First-principles data

compound	symmetry	system	method	remark	result
YGe3	Cmcm	(001) surface, 5.8 Å film	DFT (PBEsol)	-	D(E) averaged from about 0.2 eV below to about 0.2 eV above EF 0.563 states/eV per atom
Y2Mn2O7	Fd-3m	-	DFT (PBEsol)	-	maximum local spin moment 2.453 μB
monoclinic ordered Sn₀.₅Ge₀.₃Si₀.₂	Cm	point defect Al_Sn (next to 4 Sn), substitution level 1/15	SCAN	doubtful: it includes the strain energy of another functional's geometry	substitution energy E_sub -0.02 eV
Cd4S3Se	Amm2	As substituting for Se, 1 in 4	DFT (PBE)	-	a-axis length 4.207 Å; b lattice parameter 8.461 Å; cell parameter along the c axis 12.13 Å; average distance from the dopant site to its 4 nearest neighbors 2.624 Å; per-atom volume change ΔV/V0 -0.037 %
trigonal Cd₂HgS₂Te	P3m1	(112̄0)-oriented surface, 8.6 Å thick	DFT (PBEsol)	-	ionization potential (IP) 5.45 eV
hexagonal MoPI	P6₃mc	free-standing 2D crystal, 4-layer stack	DFT-LDA	doubtful	E_vac − EF 3.69 eV
tetragonal Ge₂CO₂	I4̄m2	free-standing 2D crystal, 1L	DFT-LDA	-	electron affinity (EA) 6.34 eV
orthorhombic TiTa₃Mo₄	Cmm2	point defect Hf_Mo (site 4 of 4), x_Hf = 6.25%	DFT (PBEsol)	-	a-axis length 3.193 Å; b lattice parameter 4.608 Å; cell parameter along the c axis 17.79 Å; average distance from the dopant site to its 14 nearest neighbors 2.967 Å; per-atom volume change ΔV/V0 0.949 %